| Compound | Symmetry | System | Functional | Remark | ΔE_sub [eV] |
|---|---|---|---|---|---|
| C2LaRh | P41, No. 76 | Ni on the Rh site (NiRh), 1/8 substitution | HSE | - | 0.54 |
| BiSbSc2 | Pbcm, No. 57 | Ge on the Bi site (GeBi), 1/8 substitution | MACE-MPA-0 (machine-learned potential) | - | 0.40 |
| Sr3MgO | Pm-3m | F substituting for O, 1 in 8 | r²SCAN | - | -0.27 |
| 4H-SiC | P63mc | Ge substituting for Si (site 2 of 2), 1 in 16 | MACE-MPA-0 (machine-learned potential) | - | 1.38 |
| LiMnO5P | P-1, No. 2 | Ge on the P site (GeP), 1/4 substitution | r²SCAN | - | 4.25 |
| damiaoite (In2Pt) | - | Ge on the In site (GeIn), 1/16 substitution | PET-MAD-S 1.6 (machine-learned potential) | - | 0.52 |
| NbPtRh2 | P4/mmm, No. 123 | Ta on the Nb site (TaNb), 1/8 substitution | vdW-DF3-opt2 | doubtful: it includes the strain energy of another functional's geometry | -0.27 |
| CuGaZr | Pnma, No. 62 | Fe on the Cu site (FeCu), 1/8 substitution | r²SCAN+rVV10 | - | 0.71 |